crystal & space group & system & method & result \\
\hline
TiTa & P4/mmm & (101) surface, 10.3 Å film & DFT-PBEsol & surface energy per unit area 2.56 J/m² \\
LaScC(010) & Pmmn, #59 & thickness t = 4.6 Å & DFT-PBEsol & work function 2.49 eV \\
Pt4Pd3Al & C2/m, #12 & point defect Tl_Al, on 1 of 4 sublattice sites & DFT-PBEsol & substitution energy E_sub 2.81 eV \\
vacancy-ordered double perovskite cesium tellurium chloride & - & point defect V_Cl[0], periodic cell with 36 atoms & DFT-r2SCAN & net spin magnetic moment per cell 0.998 μB; maximum local spin moment 0.374 μB \\